DFT results

An In atom (bonded to 5 O; to 6 O without the defect; 2.27 Å from the defect) at an O vacancy (charge 0; the missing O was bonded to 2 In, 1 Ga and 1 Zn; nearest metals Zn at 1.5 Å, Ga at 1.6 Å, In at 2.3 Å, In at 2.6 Å and Zn at 3.8 Å) in low-density amorphous InGaZnO₄ (5.53 g/cm³) was studied in r2SCAN (remark: not checked against measurements; a learned potential made the glass; with the core hole its sign may differ), where its initial-state In 1s core-level binding energy shift relative to the In average in the defect-free film equals 0.45 eV and its In 1s binding energy shift without final-state effects, relative to the same atom in the absence of the defect equals 0.26 eV.